{"formula": "non-crystalline Ga-Zn oxide of metal composition Ga:Zn = 2:1", "case": "O atom (bonded to 2 Ga and 1 Zn; 3.39 Å from the defect) at interstitial H (charge -1; as a hydroxyl; nearest metals Ga at 2.5 Å, Ga at 2.7 Å, Ga at 3.1 Å, Ga at 3.3 Å and Ga at 3.3 Å)", "xc": "LAK on r2SCAN geometries", "remark": "such values missed their lab check; a learned potential made the glass; metals trap two of the electrons; includes a lasting rearrangement of the glass", "quadrupole coupling C_Q of ¹⁷O [MHz]": 5.02}
{"formula": "non-crystalline In-Ga oxide of metal composition In:Ga = 1:5", "case": "O atom (bonded to 3 Ga; 2.52 Å from the defect) at interstitial H (charge +1; as a hydroxyl; nearest metals Ga at 2.3 Å, In at 2.4 Å, Ga at 2.5 Å, In at 2.7 Å and Ga at 2.8 Å)", "xc": "LAK on r2SCAN geometries", "remark": "such values missed their lab check; a learned potential made the glass", "quadrupole coupling C_Q of ¹⁷O [MHz]": 4.26}
{"formula": "non-crystalline In-Zn oxide of metal composition In:Zn = 5:1", "case": "O atom (bonded to 4 In; 3.86 Å from the defect) at interstitial H (charge +1; as a hydroxyl; nearest metals Zn at 2.4 Å, In at 2.6 Å, Zn at 2.7 Å, In at 2.7 Å and In at 2.8 Å)", "xc": "DFT-r2SCAN", "remark": "such values missed their lab check; a learned potential made the glass", "quadrupole coupling C_Q of ¹⁷O [MHz]": 1.12, "field-gradient asymmetry η": 0.75}
{"formula": "non-crystalline In-Ga oxide of metal composition In:Ga = 1:2", "case": "O atom (bonded to 2 In and 2 Ga at 1.85 to 2.40 Å), defect-free, quenched sample 8", "xc": "DFT-r2SCAN", "remark": "such values missed their lab check; a learned potential made the glass; the sign means little, as η is near 1", "quadrupole coupling C_Q of ¹⁷O [MHz]": -4.18, "field-gradient asymmetry η": 0.99}
{"formula": "non-crystalline Ga-Zn oxide of metal composition Ga:Zn = 1:1", "case": "O atom (bonded to 2 Ga and 1 Zn; 3.16 Å from the defect) at an O vacancy holding one H (charge +1; as H on metal; the missing O was bonded to 2 Ga and 1 Zn; nearest metals Ga at 1.8 Å, Zn at 2.0 Å, Ga at 3.1 Å, Ga at 3.5 Å and Zn at 3.6 Å)", "xc": "DFT-r2SCAN", "remark": "such values missed their lab check; a learned potential made the glass; the sign means little, as η is near 1", "quadrupole coupling C_Q of ¹⁷O [MHz]": -4.87, "field-gradient asymmetry η": 0.91}
{"formula": "a-InGaZnO (In:Ga:Zn = 2:3:1)", "case": "O atom (bonded to 1 In and 2 Ga; 3.21 Å from the defect) at interstitial H (charge -1; as a hydroxyl; nearest metals Ga at 2.5 Å, In at 2.7 Å, Ga at 2.9 Å, In at 2.9 Å and Ga at 3.1 Å)", "xc": "LAK on r2SCAN geometries", "remark": "such values missed their lab check; a learned potential made the glass; metals trap two of the electrons, and in HSE06 such forms are almost never as stable as charge +1", "quadrupole coupling C_Q of ¹⁷O [MHz]": 4.36}
{"formula": "non-crystalline In-Zn oxide of metal composition In:Zn = 2:1", "case": "O atom (bonded to 3 In at 2.07 to 2.16 Å), defect-free, quenched sample 8", "xc": "DFT-r2SCAN", "remark": "such values missed their lab check; a learned potential made the glass", "quadrupole coupling C_Q of ¹⁷O [MHz]": 3.80, "field-gradient asymmetry η": 0.49}
{"formula": "amorphous Ga2O3", "case": "O atom (bonded to 3 Ga; 3.06 Å from the defect) at an O vacancy (charge 0; the missing O was bonded to 3 Ga; nearest metals Ga at 1.7 Å, Ga at 1.7 Å, Ga at 2.1 Å, Ga at 3.1 Å and Ga at 3.2 Å)", "xc": "HSE06 on r2SCAN geometries", "remark": "such values missed their lab check; a learned potential made the glass", "quadrupole coupling C_Q of ¹⁷O [MHz]": 6.53}
{"formula": "a-InGaZnO (In:Ga:Zn = 2:1:3)", "case": "O atom (bonded to 1 In, 1 Ga and 2 Zn; 3.34 Å from the defect) at an O vacancy (charge +2; the missing O was bonded to 1 Ga and 3 Zn; nearest metals Zn at 2.2 Å, Ga at 2.2 Å, Zn at 2.2 Å, Zn at 2.6 Å and Ga at 3.2 Å)", "xc": "LAK on r2SCAN geometries", "remark": "such values missed their lab check; a learned potential made the glass; includes a lasting rearrangement of the glass", "quadrupole coupling C_Q of ¹⁷O [MHz]": -1.54}
{"formula": "a-InGaZnO (In:Ga:Zn = 2:1:2)", "case": "O atom (bonded to 2 In and 2 Zn; to 1 In and 2 Zn without the defect; 3.95 Å from the defect) at an O vacancy (charge 0; the missing O was bonded to 2 In and 1 Zn; nearest metals In at 1.9 Å, Zn at 2.3 Å, Zn at 2.6 Å, In at 2.7 Å and Zn at 3.2 Å)", "xc": "LAK on r2SCAN geometries", "remark": "such values missed their lab check; a learned potential made the glass; it may ionize in a larger cell", "quadrupole coupling C_Q of ¹⁷O [MHz]": 2.87}
{"formula": "amorphous In-Zn oxide (In:Zn = 1:2)", "case": "O atom (bonded to 3 In and 1 Zn at 2.04 to 2.29 Å), defect-free, quenched sample 3", "xc": "DFT-r2SCAN", "remark": "such values missed their lab check; a learned potential made the glass", "quadrupole coupling C_Q of ¹⁷O [MHz]": 2.61, "field-gradient asymmetry η": 0.74}
{"formula": "a-InGaZnO (In:Ga:Zn = 1:3:6)", "case": "O atom (bonded to 2 Ga and 1 Zn; 3.77 Å from the defect) at an O vacancy (charge +2; the missing O was bonded to 1 Ga and 3 Zn; nearest metals Zn at 2.3 Å, Zn at 2.5 Å, Zn at 2.6 Å, Ga at 2.8 Å and Zn at 3.2 Å)", "xc": "DFT-r2SCAN", "remark": "such values missed their lab check; a learned potential made the glass; includes a lasting rearrangement of the glass", "quadrupole coupling C_Q of ¹⁷O [MHz]": 4.96, "field-gradient asymmetry η": 0.48}
{"formula": "a-InGaZnO (In:Ga:Zn = 1:4:1)", "case": "O atom (bonded to 1 In and 2 Ga; 3.91 Å from the defect) at an O vacancy (charge +2; the missing O was bonded to 2 Ga and 1 Zn; nearest metals Ga at 2.1 Å, Ga at 2.4 Å, Ga at 2.8 Å, Ga at 3.0 Å and Zn at 3.2 Å)", "xc": "DFT-r2SCAN", "remark": "such values missed their lab check; a learned potential made the glass", "quadrupole coupling C_Q of ¹⁷O [MHz]": 4.65, "field-gradient asymmetry η": 0.58}
{"formula": "non-crystalline Ga-Zn oxide of metal composition Ga:Zn = 1:2", "case": "O atom (bonded to 2 Ga and 2 Zn at 1.89 to 2.07 Å), defect-free, quenched sample 5", "xc": "DFT-r2SCAN", "remark": "such values missed their lab check; a learned potential made the glass", "quadrupole coupling C_Q of ¹⁷O [MHz]": 2.46, "field-gradient asymmetry η": 0.87}
{"formula": "a-InGaZnO (In:Ga:Zn = 1:3:2)", "case": "O atom (bonded to 2 Ga and 1 Zn; 3.05 Å from the defect) at interstitial H (charge +1; as a hydroxyl; nearest metals Ga at 2.4 Å, Ga at 2.5 Å, Ga at 2.5 Å, Zn at 2.6 Å and In at 3.1 Å)", "xc": "LAK on r2SCAN geometries", "remark": "such values missed their lab check; a learned potential made the glass", "quadrupole coupling C_Q of ¹⁷O [MHz]": 5.31}
{"formula": "a-InGaZnO (In:Ga:Zn = 4:1:1)", "case": "O atom (bonded to 3 In and 1 Zn; 2.77 Å from the defect) at an O vacancy holding one H (charge +1; as H on metal; the missing O was bonded to 2 In, 1 Ga and 1 Zn; nearest metals Ga at 1.6 Å, Zn at 2.1 Å, In at 2.4 Å, In at 2.5 Å and Ga at 3.2 Å)", "xc": "DFT-r2SCAN", "remark": "such values missed their lab check; a learned potential made the glass", "quadrupole coupling C_Q of ¹⁷O [MHz]": 3.76, "field-gradient asymmetry η": 0.77}
{"formula": "a-InGaZnO (In:Ga:Zn = 1:2:1)", "case": "O atom (bonded to 2 In and 1 Ga at 1.87 to 2.10 Å), defect-free, quenched sample 5", "xc": "HSE06 on r2SCAN geometries", "remark": "such values missed their lab check; a learned potential made the glass", "quadrupole coupling C_Q of ¹⁷O [MHz]": 5.86}
{"formula": "low-density a-InGaZnO₄ (ρ = 5.24 g/cm³)", "case": "O atom (bonded to 2 In and 1 Ga; 3.97 Å from the defect) at an O vacancy holding two H (charge 0; as two H on metals; the missing O was bonded to 1 In, 1 Ga and 1 Zn; nearest metals Ga at 1.7 Å, Zn at 2.0 Å, In at 2.6 Å, Zn at 3.0 Å and In at 3.6 Å)", "xc": "LAK on r2SCAN geometries", "remark": "such values missed their lab check; a learned potential made the glass; includes a lasting rearrangement of the glass", "quadrupole coupling C_Q of ¹⁷O [MHz]": 5.51}
{"formula": "amorphous In-Zn oxide (In:Zn = 1:3)", "case": "O atom (bonded to 1 In and 3 Zn at 1.94 to 2.11 Å), defect-free, quenched sample 6", "xc": "DFT-r2SCAN", "remark": "such values missed their lab check; a learned potential made the glass", "quadrupole coupling C_Q of ¹⁷O [MHz]": 2.08, "field-gradient asymmetry η": 0.65}
{"formula": "amorphous Ga-Zn oxide (Ga:Zn = 5:1)", "case": "O atom (bonded to 3 Ga; 3.93 Å from the defect) at interstitial H (charge +1; as a hydroxyl; nearest metals Ga at 2.3 Å, Ga at 2.3 Å, Ga at 2.5 Å, Ga at 3.3 Å and Ga at 3.3 Å)", "xc": "HSE06 on r2SCAN geometries", "remark": "such values missed their lab check; a learned potential made the glass", "quadrupole coupling C_Q of ¹⁷O [MHz]": 5.77}
{"formula": "a-InGaZnO (In:Ga:Zn = 3:2:1)", "case": "O atom (bonded to 1 In, 1 Ga and 1 Zn; 3.28 Å from the defect) at an O vacancy holding two H (charge +2; as one H on metal and a hydroxyl; the missing O was bonded to 1 In, 1 Ga and 1 Zn; nearest metals Zn at 1.9 Å, Ga at 1.9 Å, In at 2.3 Å, Ga at 3.3 Å and In at 3.7 Å)", "xc": "DFT-r2SCAN", "remark": "such values missed their lab check; a learned potential made the glass", "quadrupole coupling C_Q of ¹⁷O [MHz]": -3.47, "field-gradient asymmetry η": 0.73}
{"formula": "a-InGaZnO (In:Ga:Zn = 5:1:6)", "case": "O atom (bonded to 2 In and 3 Zn; to 2 In and 4 Zn without the defect; 2.59 Å from the defect) at interstitial H (charge +1; as a hydroxyl; nearest metals Zn at 2.2 Å, In at 2.5 Å, Zn at 2.5 Å, In at 2.5 Å and In at 2.6 Å)", "xc": "DFT-r2SCAN", "remark": "such values missed their lab check; a learned potential made the glass", "quadrupole coupling C_Q of ¹⁷O [MHz]": 2.97, "field-gradient asymmetry η": 0.43}
{"formula": "a-InGaZnO (In:Ga:Zn = 3:1:1)", "case": "O atom (bonded to 3 In and 1 Zn; 3.14 Å from the defect) at an O vacancy (charge +2; the missing O was bonded to 2 In and 1 Ga; nearest metals Ga at 1.8 Å, In at 2.0 Å, In at 2.5 Å, In at 3.4 Å and Zn at 3.5 Å)", "xc": "LAK on r2SCAN geometries", "remark": "such values missed their lab check; a learned potential made the glass; includes a lasting rearrangement of the glass; the sign means little, as η is near 1", "quadrupole coupling C_Q of ¹⁷O [MHz]": 2.75}
{"formula": "non-crystalline In-Ga oxide of metal composition In:Ga = 1:1", "case": "O atom (bonded to 2 In and 2 Ga; 2.81 Å from the defect) at an O vacancy holding one H (charge -1; as H on metal; the missing O was bonded to 2 In and 1 Ga; nearest metals Ga at 1.5 Å, In at 1.8 Å, In at 2.3 Å, Ga at 3.0 Å and Ga at 3.3 Å)", "xc": "HSE06 on r2SCAN geometries", "remark": "such values missed their lab check; a learned potential made the glass; it may ionize in a larger cell; metals trap two of the electrons, and in HSE06 such forms are almost never as stable as charge +1", "quadrupole coupling C_Q of ¹⁷O [MHz]": 4.41}
{"formula": "non-crystalline In-Ga oxide of metal composition In:Ga = 3:1", "case": "O atom (bonded to 3 In and 1 Ga; 3.72 Å from the defect) at interstitial H (charge -1; as a hydroxyl; nearest metals Ga at 2.3 Å, In at 2.6 Å, In at 2.8 Å, Ga at 3.0 Å and In at 3.3 Å)", "xc": "DFT-r2SCAN", "remark": "such values missed their lab check; a learned potential made the glass; the structure isn't a minimum in HSE06; it may ionize in a larger cell; metals trap two of the electrons, and in HSE06 such forms are almost never as stable as charge +1; includes a lasting rearrangement of the glass", "quadrupole coupling C_Q of ¹⁷O [MHz]": -4.26, "field-gradient asymmetry η": 0.31}
{"formula": "amorphous In-Ga-Zn oxide (In:Ga:Zn = 1:1:4)", "case": "O atom (bonded to 4 Zn; 2.21 Å from the defect) at an O vacancy (charge +2; the missing O was bonded to 1 In and 2 Zn; nearest metals Zn at 1.9 Å, Zn at 2.2 Å, Zn at 2.6 Å, In at 3.0 Å and In at 3.4 Å)", "xc": "DFT-r2SCAN", "remark": "such values missed their lab check; a learned potential made the glass", "quadrupole coupling C_Q of ¹⁷O [MHz]": 1.50, "field-gradient asymmetry η": 0.27}
{"formula": "non-crystalline In-Zn oxide of metal composition In:Zn = 1:1", "case": "O atom (bonded to 4 In; 3.75 Å from the defect) at an O vacancy (charge 0; the missing O was bonded to 2 In and 2 Zn; nearest metals Zn at 1.7 Å, In at 1.8 Å, In at 2.1 Å, Zn at 2.3 Å and Zn at 3.0 Å)", "xc": "DFT-r2SCAN", "remark": "such values missed their lab check; a learned potential made the glass", "quadrupole coupling C_Q of ¹⁷O [MHz]": 2.01, "field-gradient asymmetry η": 0.59}
{"formula": "non-crystalline Ga-Zn oxide of metal composition Ga:Zn = 1:5", "case": "O atom (bonded to 4 Zn; 2.66 Å from the defect) at an O vacancy with one H 2.1 Å away (charge -1; as H on metal; the missing O was bonded to 1 Ga and 2 Zn; the metals nearest to the vacant site are Ga at 1.4 Å, Zn at 1.7 Å, Zn at 1.7 Å, Zn at 2.9 Å and Ga at 3.2 Å)", "xc": "LAK on r2SCAN geometries", "remark": "such values missed their lab check; a learned potential made the glass; metals trap two of the electrons, and in HSE06 such forms are almost never as stable as charge +1", "quadrupole coupling C_Q of ¹⁷O [MHz]": -1.87}
{"formula": "amorphous In₂O₃", "case": "O atom (bonded to 3 In; 2.81 Å from the defect) at an O vacancy holding one H (charge +1; as H on metal; the missing O was bonded to 4 In; nearest metals In at 2.1 Å, In at 2.1 Å, In at 2.4 Å, In at 2.5 Å and In at 3.5 Å)", "xc": "LAK on r2SCAN geometries", "remark": "such values missed their lab check; a learned potential made the glass", "quadrupole coupling C_Q of ¹⁷O [MHz]": 4.68}
{"formula": "non-crystalline In-Ga oxide of metal composition In:Ga = 2:1", "case": "O atom (bonded to 2 In and 1 Ga at 1.83 to 2.13 Å), defect-free, quenched sample 6", "xc": "DFT-r2SCAN", "remark": "such values missed their lab check; a learned potential made the glass", "quadrupole coupling C_Q of ¹⁷O [MHz]": 4.83, "field-gradient asymmetry η": 0.14}